Crystal & Case & Theory & Remark & Result \\
\hline
interstitial H in amorphous In-Ga-Mg oxide (In:Ga:Mg = 1:1:1) & 154-atom sample no. 2 & r2SCAN + transition-state theory & a learned potential made the glass; the activation energy is too high, to judge by measurements on In-Ga-Zn oxides & log10 of the defect's diffusivity in cm²/s (at 100 °C, Fermi level at the conduction band minimum, with trapping at charge -1) -15.5; log10 of the defect's diffusivity in cm²/s (at 200 °C, Fermi level at the conduction band minimum, with trapping at charge -1) -13.0; log10 of the defect's diffusivity in cm²/s (at 300 °C, Fermi level at the conduction band minimum, with trapping at charge -1) -11.3; log10 of the defect's diffusivity in cm²/s (at 400 °C, Fermi level at the conduction band minimum, with trapping at charge -1) -10.1 \\
Si & In–In defect pair (In$_{Si}$–In$_{Si}$), in its lowest form at each charge & hybrid DFT (HSE06) & - & change in formation energy at a hydrostatic volume change of -1.5% (charge 0) 213 meV; change in formation energy at a hydrostatic volume change of +1.5% (charge 0) -210 meV; change in formation energy at -2% biaxial strain in the (001) plane in the most favourable orientation (charge 0) 290 meV; change in formation energy at +2% biaxial strain in the (001) plane in the most favourable orientation (charge 0) -399 meV; change in formation energy at -1% strain under uniaxial stress along [110] in the most favourable orientation (charge 0) 14 meV; change in formation energy at +1% strain under uniaxial stress along [110] in the most favourable orientation (charge 0) -137 meV \\
(2×1) Ge(100) with Br on every dimer atom, one each & etch step (*Ge)2(*GeBr)GeBr + Br(g) → Ge-Br-Ge, with the radical bridging the two atoms whose bond has parted (Br• breaking the Ge-Ge dimer bond), 1.28 nm² cell & r2SCAN+rVV10 & not checked against measurements; without the halogen atom's spin-orbit coupling & reaction energy (from the separated reactants to the product) -0.91 eV \\
sinoite (Si$_{2}$N$_{2}$O) & C–vacancy defect pair (C$_{N}$–V$_{N}$), charge +2, atom: Si with 1 O at 1.60 Å, 1 N at 1.68 Å and 1 C at 1.70 Å, 1.7 Å from the defect & PBEsol ΔSCF on r2SCAN geometries & such values missed their lab check; the frozen core may make Si's shifts 10 to 20% too large & core-level Si 2p binding-energy shift (relative to the perfect crystal) 0.61 eV \\